Calculated properties

- monoclinic hafnium(IV) oxide (P21/c, no. 14), defect pair of Sn substituting for Hf and Ta substituting for Hf: HSE association energy for Fermi level at the host's own trapped hole's level (energy released on pairing) 0.05 eV, association energy for Fermi level in the middle of the gap (energy released on pairing) 0.10 eV, association energy for neutral defects (energy released on pairing) 0.12 eV
- CdHg2TeSe2 (Cmc21, no. 36), (100)-oriented surface, top layer HgSe, then CdTe: r2SCAN+rVV10 mean in-plane tensile surface stress 0.0 N/m
- PtLa2BaO5 (P4/mbm, no. 127), O interstitial, in the growth that favours it most: r2SCAN with HSE06 band edges (remark: further charges may be stable) midgap formation energy 1.01 eV
- Sn4Zn3BaO12 (Im-3, no. 204), antisite Sn on the Zn sublattice, in the growth that favours it most: r2SCAN with HSE06 band edges (remark: further charges may be stable) midgap formation energy -2.31 eV
- brownmillerite Co2Sr2O5 (Ima2, no. 46), neutral Sr vacancy defect, Sr-rich: r2SCAN+U formation energy E_f 7.62 eV
- IrZn2CuO6 (P21/c, no. 14), (001)-oriented surface, top layer Zn, then O, from the bulk band edges: r²SCAN ionization potential 5.29 eV
- hexagonal GaTe (P63/mmc), I on Te's site: HSE (remark: further charges may be stable) (−/+) transition level above the valence band 0.79 eV, (−/+) transition level below the conduction band 0.10 eV
- Cd0.636Zn0.364Se (P63mc, no. 186), disordered solid solution: HSE computed VBM–CBM gap 1.83 eV
- GaSc3C (Pm-3m, no. 221), (111)-oriented surface, top layer half a layer of C, then Sc3Ga: r²SCAN mean in-plane tensile surface stress 0.0 N/m
- PdSr2O3 (Immm, no. 71), (001)-oriented surface, top layer O, then Sr, from the bulk band edges: r²SCAN ionization potential 2.93 eV
- Al13Ba7 (P-3m1, no. 164), (10-10)-oriented surface, top layer half a layer of Al, then Ba2Al3, 2 Al and Ba3Al: r²SCAN surface energy σ 0.71 J/m²
- Ag2TeS3 (Cc), P on S's site, site 4a at 0.28 0.13 0.64: HSE (+/2+) double donor level above the valence band 0.09 eV, (+/2+) double donor level below the conduction band 2.18 eV, (−/+) transition level above the valence band 0.84 eV, (−/+) transition level below the conduction band 1.43 eV
- PdSeO4 (C2/c), F on O's site, site 8f at 0.18 0.08 0.78, in equilibrium with the phases into which the crystal would decompose: r2SCAN with HSE06 band edges (remark: further charges may be stable) defect formation energy at the valence band maximum (q = 0) 0.92 eV, defect formation energy at the valence band maximum (q = -1) 2.45 eV
- AlNbMn2 (Fm-3m, no. 225), (100)-oriented surface, top layer 2 Mn, then NbAl: r²SCAN work function φ 3.71 eV
- wurtzite GaN (P63mc), O on N's site next to Sn on Ga's site: r²SCAN association energy for (O_N–Sn_Ga) (q = +2) from O_N (q = +1) + Sn_Ga (q = +1) (energy released on pairing) -0.70 eV
- Ti2O9P2 (P-1, no. 2), N substituting for O, site 2i at 0.1 0.24 0.21: r2SCAN with HSE06 band edges emission linewidth at 300 K for electron capture by the 0 charge state 0.80 eV
- octalithium plumbate (R-3, no. 148), Li interstitial, in the growth that favours it most: r2SCAN with HSE06 band edges (remark: further charges may be stable) midgap formation energy 0.80 eV
- V3LaO9 (P21/m, no. 11), H interstitial: DD-RSH-CAM (0/+) donor level above the valence band 2.15 eV, donor ionization energy (0/+) 3.51 eV
- CdGaPS (R3m), S on P's site: HSE (0/+) donor level above the valence band 2.11 eV, donor ionization energy (0/+) 0.02 eV
- Ca3SiO (Imma, no. 74), vanadium substituting for Ca, site 8g at 0.25 0.52 0.25, in the growth that favours it most: r2SCAN with HSE06 band edges midgap formation energy 1.92 eV
- cuprite red copper oxide, interstitial C diffusion, neutral: HSE (remark: In r2SCAN the search met a form with two or more host atoms on other elements' sites, 1.3 eV under the path's top) barrier to long-range migration in three dimensions 2.17 eV
- Mn7Pd9 (I4/mmm), (101) surface, ending in half a plane of Mn2Pd2 over 2 Pd: r²SCAN work function φ 3.99 eV
- Ir2CaSr3O9 (P21/c, no. 14), (001)-oriented surface, top layer O, then O and Sr2Ca2 and, on the other side, top layer O, then O, O, O and Sr2Ir2: r²SCAN average surface energy of the two slab faces 1.46 J/m², tensile surface stress averaged over both faces and all in-plane directions 0.2 N/m
- half-Heusler PdYSb, (100)-oriented surface, top layer Pd, then YSb and, on the other side, top layer YSb, then Pd: r²SCAN average surface energy of the two slab faces 1.15 J/m², tensile surface stress averaged over both faces and all in-plane directions 0.7 N/m
- β-gallium sesquioxide, interstitial Ca diffusion, +2 charge state: HSE energy barrier for migration along [0 1 0] 0.62 eV
- Pd2V (Immm, no. 71), (011)-oriented surface, top layer Pd, then V: r²SCAN work function φ 4.70 eV
- Al7BN8 (Cm, no. 8), antisite B on the Al sublattice, site 2a at 0.52 0 0.0, in the growth that favours it most: r2SCAN with HSE06 band edges (remark: further charges may be stable) defect formation energy at the valence band maximum (q = +2) 0.39 eV, defect formation energy at the valence band maximum (q = +1) 0.39 eV, defect formation energy at the valence band maximum (q = 0) 1.43 eV
- GaPoBr (P21/c, no. 14), H interstitial: r2SCAN+rVV10 with HSE06 band edges (−/+) transition level above the valence band 1.12 eV, (−/+) transition level below the conduction band 1.07 eV
- MnWB (Pnma, no. 62), (001)-oriented surface, top layer Mn, then B: r²SCAN Δz of surface Mn (positive away from the slab center) 0.21 angstrom
- alpha-Si3N4 (P31c), Ga on Si's site, site 6c at 0.09 0.83 0.29: r2SCAN with HSE06 band edges (remark: further charges may be stable) emission linewidth at 300 K for electron capture by the 0 charge state 0.63 eV
- digallium trisulfide (Imm2, no. 44), Ga interstitial: DD-RSH-CAM (+/3+) transition level above the valence band 1.51 eV, (+/3+) transition level below the conduction band 1.64 eV, (−/+) transition level above the valence band 2.39 eV, (−/+) transition level below the conduction band 0.76 eV, (3−/−) transition level above the valence band 2.87 eV, (3−/−) transition level below the conduction band 0.28 eV
- Ga5CoU (P4/mmm, no. 123), (001)-oriented surface, top layer half a layer of Co, then 2 Ga: r²SCAN work function φ 4.35 eV